Formula & Case & Functional & Remark & Result \\
\hline
Cl-terminated Si(001)-(2×1) & reaction SiCl2(g) + Cl* → SiCl3* (insertion in a surface bond) at a surface Ge atom next to Si, 2.36 nm² cell & transition-state theory on ωB97M-V//r²SCAN+rVV10 & not checked against measurements & base-10 logarithm of the rate constant (s⁻¹) at 800 °C, with the adsorbed state as the initial state 9.9 \\
H-covered Si(110) & reaction BCl3(g) + H* → BCl2* + HCl(g) (exchange with a surface group; the two bonds swap partners) at a surface Si atom, 1.25 nm² cell & transition-state theory on ωB97M-V//r²SCAN+rVV10 & not checked against measurements & base-10 logarithm of the rate constant (s⁻¹) at 800 °C, with the adsorbed state as the initial state 2.0 \\
α-cristobalite SiO2(101) with 4.9 single silanols per nm² & reaction O-H* + Si(OEt)4 → O-Si(OEt)3* + EtOH (first ligand exchange), 1.63 nm² cell & transition-state theory on HSE06-D3(BJ)//r²SCAN+rVV10 & r2SCAN+rVV10 missed its lab check on barriers & base-10 logarithm of the rate constant (s⁻¹) at 100 °C, with the adsorbed state as the initial state -4.8; base-10 logarithm of the rate constant (s⁻¹) at 200 °C, with the adsorbed state as the initial state -1.2; base-10 logarithm of the rate constant (s⁻¹) at 300 °C, with the adsorbed state as the initial state 1.2; base-10 logarithm of the rate constant (s⁻¹) at 400 °C, with the adsorbed state as the initial state 2.8 \\